First-principles data

MgCdHg2Se4 [I-42m], +1% isotropic strain within the (110) plane / SG4 (remark: doubtful: the gap is so narrow that the bands may be crossed or inverted) / calculated smallest direct gap: 0.135 eV
fcc Ar [Fm-3m] / optB86b-vdW / calculated smallest direct gap: 8.641 eV [observed: band gap = 14.16 eV (solid)]
BiCl3 [Pmmn] / HSE06+D3 / calculated smallest direct gap: 4.572 eV / median energy of the optical transitions: 6.877 eV
KNaSrCaBr6 [R3] / HSE06 hybrid DFT / calculated smallest direct gap: 5.703 eV
Mo2VReTe8 [Imm2], -2% isotropic strain within the (010) plane / HSE06 hybrid DFT / calculated smallest direct gap: 1.238 eV
CsNa2VSe4 [I-42m] / N12-SX / calculated smallest direct gap: 2.057 eV
Al4CO4 [Cmc21], applied [010]–[100] shear of +6.75% / HSE06 hybrid DFT / calculated smallest direct gap: 5.179 eV / median energy of the optical transitions: 10.86 eV / energy relative to the unstrained cell: 11.91 meV/atom / shear stress: 4.521 GPa
Hg3Be2S5 [R3m], uniaxially strained by -1% along [0001] / r2SCAN meta-GGA / calculated smallest direct gap: 0.520 eV
CsY2TlTe4 [P-6m2], -1.2% isotropic strain within the (0001) plane / HSE12 / calculated smallest direct gap: 2.706 eV
PdN2F14 [I4/m], (001) plane strained biaxially by +4.5%, remaining dimensions unchanged / DFT-LDA / calculated smallest direct gap: 2.202 eV
Ca3WO6 [P21/c] / LC-ωPBE / calculated smallest direct gap: 10.33 eV / median energy of the optical transitions: 15.83 eV
LiSb3O8 [P21/c] / TASK / calculated smallest direct gap: 2.655 eV